DFT results

Formula  System  Functional  Remark  C 1s core ionization energy (relative to the vacuum level of the surface with no adsorbate, calibrated using one experimental peak) [eV]
a-SiO2 functionalized with OH at 4.1 groups/nm²  C atom (in a molecule with no bond to the surface; bonded to N and 3 C) of intact adsorbed tBuNH2, adsorbed at a surface density of 0.69 × 10¹⁴ per cm²  PBEsol ΔSCF on r2SCAN+rVV10 geometries  its lab check passed, but had no case like this; one small patch, and a learned potential made the glass; the surface is metastable, as it has a lower form; at best metastable, as a reacted form is lower  291.52
hydroxylated α-Al2O3(0001), with 15.3 bridging OH per nm²  C atom (in C4H10O2Si; bonded to 3 H and C; one of 2 alike) of the adsorbed product of the step O-H* + O-Si(OEt)3* → (O)2Si(OEt)2* + EtOH (earlier: Si(OEt)4 binds at O-H and loses OEt as EtOH), coverage 0.73 per nm²  PBEsol ΔSCF on r2SCAN+rVV10 geometries  its lab check passed, but had no case like this; the product may have lower forms  289.41